First-principles data

At the HSEsol level, tetragonal Ru4FeGa5 in P4/mmm, tetragonal shows a net magnetic moment of 0.28 μB per atom.